DFT results

Within DFT (PBEsol), a two-dimensional crystal of BiSbSe3 (under an in-plane biaxial strain of -1%) is found to have a lowest zone-centre optic mode frequency (negative when imaginary) of 46.66 cm^-1.